Computed values

DFT-r2SCAN predicts that Mo₄WNb₅ (space group P4/mmm, No. 123) (remark: metallic, and in good metals electrons carry most of the heat) has a bulk over shear modulus of 2.96, a longitudinal sound speed of 5.72 km/s, a transverse sound speed of 2.76 km/s, a mean sound speed of 3.10 km/s, a Debye temperature of 361 K and a minimum lattice thermal conductivity of 0.96 W/(m K). DFT-r2SCAN gives Ag3Au13 (space group Amm2) a states at Fermi level with spin-orbit coupling of 0.25 per eV per atom. DFT-r2SCAN predicts that AlCuPdZr (space group P6₃mc, No. 186) has a mean Bader basin volume (Zr) of 14.2 Å³, a mean Bader basin volume (Pd) of 23.8 Å³, a mean Bader basin volume (Cu) of 17.3 Å³ and a mean Bader basin volume (Al) of 9.7 Å³. DFT-r2SCAN gives RbTlSe₂O₈ (space group R3̄, No. 148) an electron density of states mass of 0.68 m_e, an effective density of conduction states at 300 K of 1.4e+19 per cm³, a distance to the next conduction band of 2.47 eV, a hole mass of 5.0 m_e, a hole density of states mass of 8.1 m_e and an effective density of valence states at 300 K of 5.7e+20 per cm³. DFT-r2SCAN predicts that Sn₄TaTi (space group I4/mcm, No. 140) has an elastic constant (C11) of 148 GPa, an elastic constant (C12) of 56.8 GPa, an elastic constant (C13) of 71.6 GPa, an elastic constant (C33) of 184 GPa, an elastic constant (C44) of 40.7 GPa and an elastic constant (C66) of 61.2 GPa. DFT-r2SCAN predicts that In₄PtPd₃Sr₂ (space group P4̄m2, No. 115) has a resistivity times mean free path along worst axis of 33.4 ×10⁻¹⁶ Ω m². r2SCAN+rVV10 gives La₄Ba₂Sb₃N₂ (space group I4/mmm, No. 139) a formation energy of -1.42 eV per atom. DFT-r2SCAN predicts that Zn₂AgNaF₆ (space group C2/c, No. 15) has a volume of 13.2 Å³ per atom.